| formula | space group | case | functional | surface energy [J m⁻²] |
|---|---|---|---|---|
| Au3Pd8(51-1) slab | C2/m | - | r2SCAN meta-GGA | 1.37 |
| Be2ZnSe3(010) slab | Cc | - | r2SCAN+rVV10 | 0.64 |
| Zr3O2 | R-3c | (0001) surface | r2SCAN meta-GGA | 1.76 |
| InNaCl4(120) slab | Pbcn | - | r2SCAN+rVV10 | 0.27 |
| Cd7HfSb16(231) slab | I222 | - | r2SCAN+rVV10 | 0.46 |
| Sc5C(0001) slab | R-3m | - | r2SCAN+rVV10 | 1.25 |
| diopside (CaMgSi2O6) | C2/c | (13-1) surface | r2SCAN meta-GGA | 1.22 |
| BaHfN2 | P4/nmm | (001) surface | r2SCAN meta-GGA | 0.57 |